DFT results

r²SCAN+rVV10 run on TiO2(101) [I4_1/amd] with a hexagonal YCu5(10-10) overlayer (remark: this method failed a lab check: work of separation) finished: work of interfacial separation = 1.92 J m-2
r²SCAN run on eskolaite (Cr2O3) finished: elastic shear modulus = 118 GPa, modulus of elasticity = 304 GPa [measured: shear modulus = 130 GPa (α-alumina structure, polycrystal, 300 K), Young's modulus = 276 GPa (probably elevated)]
r²SCAN+rVV10 run on Ir(111)/BaO-terminated BaTiO3(001) interface (remark: this method failed a lab check: a work of adhesion's change between two substrates) finished: work of separation (WoS) = 0.780 J m-2, work of adhesion (lesser of the work of separation and twice the metal surface energy) = 0.780 J m-2, contact angle = 137 °
r²SCAN+rVV10 with HSE06 band edges run on P63/mmc Hf(0001) on C2/c CaGa4O7(100) (remark: this method failed a lab check: a barrier's change between two metals on one substrate) finished: barrier height Φ_Bn = 0.0391 eV, barrier height Φ_Bp = 4.45 eV
HSE06 with r²SCAN's spin-orbit shift run on BiTeCl/ZrSe3 heterobilayer finished: calculated E_g(ZrSe3) = 1.22 eV, calculated E_g(BiTeCl) = 1.54 eV
r²SCAN run on Cd8LiNi4(001) surface (I4/mmm), without spin polarization finished: surface formation energy = 1.04 J m-2
r²SCAN+rVV10 with HSE06 band edges run on PbFCl-type LaSF(001) with a tetragonal MgF2(100) overlayer finished: valence band offset (MgF2 relative to LaSF) = -4.33 eV, conduction band offset (MgF2 relative to LaSF) = 2.95 eV
r²SCAN+rVV10 run on Cu(111)/Ca-terminated CaZrO3(010) interface (remark: this method failed a lab check: a work of adhesion's change between two substrates) finished: work of separation (WoS) = 0.960 J m-2, work of adhesion (lesser of the work of separation and twice the metal surface energy) = 0.958 J m-2, contact angle = 119 °